monoclinic HfO2 (P2_1/c), tellurium atom occupying an oxygen lattice site (Te_O), O site with Hf coordination number 3 and average bond distance 2.08 Å, supercell moment 1 μB for charge +1, 0 μB for charge 0 by HISS (remark: it has rearranged away from the named sites; one charge is never the lowest (negative U); the host also self-traps holes; such values missed their lab check) => vertical optical emission energy, defect to valence band, charge 0 before capture 2.13 eV, vertical hole photoionization energy of the defect in charge state +1 4.38 eV
wurtzite GaN (P63mc), Na on Ga's site, net spin 2 μB at charge 0 and 1 μB at charge -1 by DFT-HSE06 (remark: such energies were too low in their lab check) => vertical transition energy for radiative electron capture, initial charge state 0 1.80 eV, vertical photoionization energy for electron emission from charge state -1 2.82 eV, vertical optical emission energy, defect to valence band, charge -1 before capture 0.39 eV, vertical hole photoionization energy of the defect in charge state 0 1.41 eV
4H-SiC (P6_3mc), gold atom occupying a silicon lattice site (Au_Si), at a hexagonal (h) Si lattice site, total spin moment 2 μB in the -1 charge state and 1 μB in the -2 charge state by DFT-HSE06 (remark: such energies were too low in their lab check) => vertical transition energy for radiative electron capture, initial charge state -1 0.75 eV, vertical photoionization energy for electron emission from charge state -2 1.28 eV, vertical optical emission energy, defect to valence band, charge -2 before capture 1.86 eV, vertical hole photoionization energy of the defect in charge state -1 2.39 eV
monoclinic ZrO2 (P2_1/c), zirconium vacancy (V_Zr), overall spin moment 1 μB when the defect charge is -1, 0 μB when it is -2, metastable arrangement when it is -1 by DFT-HSE06 (remark: one charge is never the lowest (negative U); the host also self-traps holes; such energies were too low in their lab check) => vertical optical emission energy, defect to valence band, charge -2 before capture 0.54 eV, vertical hole photoionization energy of the defect in charge state -1 3.67 eV
β-Si3N4, selenium atom occupying a nitrogen lattice site (Se_N), N site with Si coordination number 3 and average bond distance 1.73 Å, supercell moment 1 μB for charge 0, 0 μB for charge -1 by HISS (remark: one charge is never the lowest (negative U); such values missed their lab check) => vertical transition energy for radiative electron capture, initial charge state 0 0.88 eV, vertical photoionization energy for electron emission from charge state -1 3.71 eV, vertical optical emission energy, defect to valence band, charge -1 before capture 2.92 eV, vertical hole photoionization energy of the defect in charge state 0 5.75 eV
alpha-quartz SiO2 (P3_221), rhenium atom occupying a silicon lattice site (Re_Si), overall spin moment 1 μB when the defect charge is 0, 2 μB when it is -1, metastable arrangement when it is -1 by DD-r2SCAN (remark: a lower electronic state was found; such values missed their lab check) => vertical transition energy for radiative electron capture, initial charge state 0 1.64 eV, vertical photoionization energy for electron emission from charge state -1 4.66 eV, vertical optical emission energy, defect to valence band, charge -1 before capture 5.92 eV, vertical hole photoionization energy of the defect in charge state 0 8.94 eV
monoclinic InGaZnO4 (P2/m), lithium atom occupying a zinc lattice site (Li_Zn), ordered cation arrangement, net magnetization 1 μB (q = 0), 0 μB (q = -1) by DFT-r2SCAN (remark: depends on the cell's size; such energies were too low in their lab check) => vertical transition energy for radiative electron capture, initial charge state 0 1.39 eV, vertical hole photoionization energy of the defect in charge state 0 0.40 eV
C (Fd-3m), Ni on C's site, net spin 2 μB at charge 0 and 3 μB at charge -1 by DFT-r2SCAN (remark: the spin is unsure; such energies were too low in their lab check) => vertical transition energy for radiative electron capture, initial charge state 0 1.93 eV, vertical photoionization energy for electron emission from charge state -1 2.27 eV, vertical optical emission energy, defect to valence band, charge -1 before capture 2.09 eV, vertical hole photoionization energy of the defect in charge state 0 2.43 eV
β-Ga2O3 (C2/m), vacancy of O next to a vacancy of O, on the O site with 3 Ga neighbours at a mean 1.87 Å and the O site with 3 Ga neighbours at a mean 1.87 Å, net spin 1 μB at charge +1 and 0 μB at charge 0, in a metastable form at charge +1 by HISS (remark: one charge is never the lowest (negative U); such values missed their lab check) => vertical transition energy for radiative electron capture, initial charge state +1 1.20 eV, vertical photoionization energy for electron emission from charge state 0 4.18 eV
Si, boron-indium pair (B_Si–In_Si), total magnetic moment 1 μB for q = -1 and 0 μB for q = -2 by DFT-HSE06 (remark: the pair isn't bound at some charges; such energies were too low in their lab check) => vertical transition energy for radiative electron capture, initial charge state -1 0.35 eV, vertical photoionization energy for electron emission from charge state -2 0.66 eV, vertical optical emission energy, defect to valence band, charge -2 before capture 0.48 eV, vertical hole photoionization energy of the defect in charge state -1 0.79 eV